First-principles data

According to r2SCAN+rVV10, YAg (110) grown on SrZrN2 (10-14) (remark: this method failed a lab check: work of separation) has a work of separation of 1.49 J m⁻². At the r2SCAN+rVV10 level, Pmmn RuB2(110) on P-4m2 InGaSb2(100) [zincblende (110)] shows a shortest distance across the interface of 2.37 angstrom and a dipole-induced potential shift at the interface of 1.33 eV.